DFT results

YLuO3 (P63/mmc, no. 194), uniaxial strain ε = -1.2% along [0001] | DFT-PBEsol | mean lateral strain ε_lat: 0.271 %
Li9Ge4 (P63/mmc, no. 194), uniaxial strain ε = -1.2% along [0001] | DFT-PBE | mean lateral strain ε_lat: -0.044 %
Zr4Al3C6 (P63/mmc), -1% uniaxial strain along [11-20] | DFT (r2SCAN) | mean lateral strain ε_lat: 0.206 %
Ga2AlAs2Sb (P3m1, no. 156), uniaxial strain ε = +1% along [11-20] | DFT (r2SCAN) | mean lateral strain ε_lat: -0.224 %
quartz-type gallium orthophosphate, uniaxial strain ε = -0.5% along [11-20] | DFT-PBE | mean lateral strain ε_lat: 0.107 %
Sc2InGaO6 (R3, no. 146), uniaxial strain ε = -0.75% along [11-20] | DFT-PBE | mean lateral strain ε_lat: 0.256 %
NaYPd10 (P6/mmm, no. 191), uniaxial strain ε = -0.8% along [0001] | DFT-PBEsol | mean lateral strain ε_lat: 0.261 %
Ti4AlC2As (P-6m2, no. 187), uniaxial strain ε = +1% along [1-100] | DFT (r2SCAN) | mean lateral strain ε_lat: -0.323 %
CdI2-type tin(IV) selenide, uniaxial strain ε = -1.5% along [0001] | PBE+D3(BJ) | mean lateral strain ε_lat: 0.227 %
NbMoCo6 (P-6m2), -2.4% uniaxial strain along [11-20] | DFT-PBE | mean lateral strain ε_lat: 0.666 %
NiAl3 (nickel trialuminide) (R-3m, no. 166), uniaxial strain ε = -0.75% along [0001] | DFT-PBE | mean lateral strain ε_lat: 0.283 %
K2TaSbO6 (P4/mmm), +3% uniaxial strain along [110] | DFT (r2SCAN) | mean lateral strain ε_lat: -0.676 %
theta-tantalum mononitride, uniaxial strain ε = +1.6% along [1-100] | DFT-PBEsol | mean lateral strain ε_lat: -0.327 %
NiMoP2 (P63/mmc, no. 194), uniaxial strain ε = -1.2% along [0001] | DFT-PBE | mean lateral strain ε_lat: 0.371 %
Ge3Si (P-4m2, no. 115), uniaxial strain ε = +1% along [001] | DFT-PBE | mean lateral strain ε_lat: -0.251 %
TiMoCN (P3m1), -1% uniaxial strain along [0001] | DFT-PBE | mean lateral strain ε_lat: 0.384 %